Computed values

SiGeC2 (P-4m2), (100) slab, d_slab = 7.9 Å, hydrogen termination by HSE06@PBE => theoretical band gap 3.05 eV